First-principles data

Compound & Symmetry & Functional & Harmonic mean of the directional hole effective masses [m_e] \\
\hline
NaLi2AsBr6 & R-3 & r2SCAN+SOC & 2.848 \\